## (110)-oriented TiVGe<sub>2</sub>Si<sub>2</sub> surface (F222), 4.2 Å thick film
r²SCAN results
remark: doubtful: it includes the strain energy of another functional's geometry
surface energy: 1.3 J/m2

## (110)-oriented PtNiGa<sub>2</sub> surface (P4/mmm), 8.5 Å thick film
GGA-PBEsol results
surface energy: 0.9 J/m2

## insoluble anhydrite (calcium sulfate), (100) facet, 7.0 Å thick film
r²SCAN results
surface energy: 0.3 J/m2

## ZnO (F-43m), (110) surface, 11.3 Å film
DFT-LDA results
remark: doubtful: it includes the strain energy of another functional's geometry
surface energy: 1.2 J/m2

## trigonal Te (P3121), (0001) surface, 4.0 Å film
DFT-LDA results
surface energy: 0.7 J/m2

## (110)-oriented FeCoPtNi surface (P4mm), 7.3 Å thick film
EAM (force field) results
surface energy: 2.3 J/m2

## CsCuCl2Br (Cmcm), (100) surface, 10.8 Å film
PET-OMat-S (machine-learned potential) results
surface energy: 0.1 J/m2

## (0001)-oriented hcp lead surface, 17.9 Å thick film
MEAM (force field) results
surface energy: 0.4 J/m2
experiment: Pb (fcc, Fm-3m): mean surface energy 0.61 J/m² (value for 0 K)

## (110)-oriented AuInSn<sub>2</sub> surface (P4/mmm), 4.8 Å thick film
GGA-PBEsol results
surface energy: 0.5 J/m2

## GaAl4As3Sb2 (R3m), (11-20) surface, 8.3 Å film
PET-OMat-S (machine-learned potential) results
surface energy: 0.5 J/m2

## hcp Ru (P63/mmc), (10-10) surface, 7.1 Å film
GGA-PBE results
surface energy: 2.9 J/m2

## TaAs2 (C2/m), (100) surface, 16.2 Å film
GGA-PBE results
remark: doubtful: it includes the strain energy of another functional's geometry
surface energy: 1.5 J/m2

## (110)-oriented fcc cobalt surface, 12.4 Å thick film
MEAM (force field) results
surface energy: 2.1 J/m2
experiment: Co (Fm-3m): mean surface energy 2.282 J/m² (high temperature, near melting point)

## (010)-oriented β-NaFeO2-type magnesium silicon nitride surface, 6.5 Å thick film
PET-OMat-S+D3(BJ) (machine-learned potential) results
surface energy: 2.4 J/m2

## (010)-oriented SnGeO<sub>4</sub> surface (Cmmm), 6.6 Å thick film
PBE+D3(BJ) results
remark: doubtful: it includes the strain energy of another functional's geometry
surface energy: 1.1 J/m2

## (110)-oriented rock-salt strontium sulfide surface, 12.8 Å thick film
GGA-PBE results
surface energy: 0.8 J/m2